DFT results

At the DFT-r2SCAN level, TaV5C3 (No. 146) (on the lattice of TaNb5C3) (remark: doubtful) shows a bulk resistivity at room temperature of 181.2 μΩ-cm.

According to r2SCAN-L, TiCuGa2 (P4/mmm) has an average DOS within approximately ±0.2 eV of the Fermi level of 0.413 states/eV per atom and a mean carrier speed at the Fermi energy of 4.859 10⁵ m/s.

According to SevenNet-0 (machine-learned potential), GeTiO4 (Cc) (+1% biaxial strain in the (100) plane) has a V/N of 21.9 Å³/atom.

According to HSE06+BSE, aluminium tetraoxycarbide (No. 36) has a real part of the complex refractive index at 589 nm with excitonic effects of 1.918. Measurements on Al4CO4 (orthorhombic) find a refractive index of 2.01 (at 589 nm, greatest principal value).